Simulation summary

crystal; symmetry; theory; result
C₅H₆OS; P2₁/c, no. 14; r2SCAN+rVV10; "shortest C–H distance 1.08 angstrom; shortest C–O distance 1.34 angstrom; shortest C–S distance 1.72 angstrom"
LaCeO₂Se; P3m1, no. 156; r²SCAN; "shortest Ce–O distance 2.38 angstrom; shortest La–O distance 2.40 angstrom; shortest Ce–Se distance 3.11 angstrom"
CsAgVBr₆; C2, no. 5; r2SCAN+U+rVV10; "shortest V–Br distance 2.46 angstrom; shortest Ag–Br distance 2.61 angstrom; shortest Cs–Br distance 3.53 angstrom"
Ba2MgAu3Al4; P-4m2; r²SCAN; "shortest Au–Al distance 2.65 angstrom; shortest Mg–Al distance 2.77 angstrom; shortest Ba–Al distance 3.49 angstrom"
V₆MoFe₅; Immm, no. 71; r²SCAN; "shortest V–Fe distance 2.52 angstrom; shortest V–Mo distance 2.58 angstrom"
PbBiCu₄FeS₆; Pmc2₁, no. 26; r²SCAN; "shortest Fe–S distance 2.26 angstrom; shortest Cu–S distance 2.27 angstrom; shortest Bi–S distance 2.60 angstrom; shortest Pb–S distance 3.01 angstrom"
SrPuCl₆; R3̄, no. 148; r2SCAN+U; "shortest Pu–Cl distance 2.61 angstrom; shortest Sr–Cl distance 2.91 angstrom"
Sr2MnCrO6; Fm-3m; r2SCAN+U; "shortest Mn–O distance 1.89 angstrom; shortest Cr–O distance 1.91 angstrom; shortest Sr–O distance 2.69 angstrom"
ordered RbAuSe₀.₅S₀.₅; Amm2, no. 38; r2SCAN+rVV10; "shortest Au–S distance 2.32 angstrom; shortest Au–Se distance 2.43 angstrom; shortest Rb–Se distance 3.38 angstrom; shortest Rb–S distance 3.39 angstrom"
La2Au4Al3; Cmce; r²SCAN; "shortest Au–Al distance 2.62 angstrom; shortest La–Au distance 3.13 angstrom"
Ca7MgZn2; I4/mmm; r²SCAN; "shortest Ca–Zn distance 3.09 angstrom; shortest Ca–Mg distance 3.68 angstrom"
SrCoNiSi₂; I4̄m2, no. 119; r²SCAN; "shortest Co–Si distance 2.28 angstrom; shortest Ni–Si distance 2.28 angstrom; shortest Sr–Si distance 3.22 angstrom"